Computed values

Within DFT-HSE06, CeFeGe3 (I4mm) (+2% strain along [001], no Poisson relaxation) is found to have a density of electronic states g(E) within roughly 0.2 eV on either side of the Fermi level of 0.397 states/eV per atom, a strain energy of 4.273 meV per atom and a uniaxial stress (tension positive) of 3.765 GPa.
Within rSCAN, Mg2Si2PSbAs2 (C2) (biaxially strained by -3% in the (001) plane) is found to have a computed min. direct gap of 1.099 eV.
Within DFT-HSE06, Hg2Zn3CdSe6 (P1) is found to have a formation enthalpy of -0.66 eV atom⁻¹.
Hf4Au4InGa3 (P-43m) was studied in DFT-r2SCAN (remark: without LO-TO splitting), where its highest-frequency Γ mode without LO–TO splitting equals 192 cm-1.
Zr3HfCN3 (P4mm) was studied in r2SCAN+SOC, where its density of electronic states g(E) within roughly 0.2 eV on either side of the Fermi level equals 0.303 states/eV per atom.
Nb6CN5 (P-3m1) was studied in PET-OMat-S (machine-learned potential), where its incompressibility equals 278 GPa.
Ga2AlAsSb2 (I-4m2) ([110] axis strained uniaxially by -1%) was studied in DFT-r2SCAN, where its computed VBM–CBM gap equals 0.00 eV.
SrCu2SiS3Se (P1) was studied in DFT-r2SCAN, where its speed of sound (shear waves, polycrystal) equals 2.232 km s⁻¹ and its Debye characteristic temperature from elastic data equals 267.8 K.
Within DFT-HSE06, NbP2 (Immm) is found to have a density of electronic states g(E) within roughly 0.2 eV on either side of the Fermi level of 0.079 states/eV per atom.
Within MACE-MPA-0 (machine-learned potential), Mg2SeTe (P4/mmm) is found to have an arithmetic mean of the Voigt and Reuss shear moduli of 30.74 GPa, a Hill-averaged Young's modulus of 76.72 GPa, an elastic stiffness constant C11 of 92.08 GPa, an elastic stiffness constant C12 of 25.71 GPa, an elastic stiffness constant C13 of 31.64 GPa and an elastic stiffness constant C33 of 94.71 GPa.
CaPt2B2C (I4/mmm) was studied in DFT-PBEsol, where its incompressibility equals 195 GPa.
Within DFT-PBEsol, hexagonal molybdenum phosphide (applied [0001]–[11-20] shear of +3%) is found to have an electron-phonon resistivity at 300 K of 10.4 μΩ-cm.